Calculated properties

| Compound | System | Method | Remark | log10 of the uptake rate ratio of Mo(110) to Si3N4 at 150 °C | log10 of the uptake rate ratio of Mo(110) to Si3N4 at 250 °C | log10 of the uptake rate ratio of Mo(110) to Si3N4 at 350 °C |
|---|---|---|---|---|---|---|
| clean Mo(110) vs. a-Si3N4, σ(NH2) = 4.3 nm⁻², σ(NH) = 4.3 nm⁻² | initial uptake of Mo(CO)6 after the inhibitor acetylacetone (enol) (100 Pa; a layer with a one-molecule gap in each cell wherever it stays), precursor at 10 Pa | transition-state theory on r2SCAN+rVV10 (no better than guessing on published processes) | this method missed its lab check on sticking probabilities; first steps on ideal surfaces, not a film's selectivity; one patch of a glass that a learned potential made; the slab has a lower form; this approach missed its lab check on selectivity; uptake on Mo(110) is rough | 11.8 | 10.3 | 9.1 |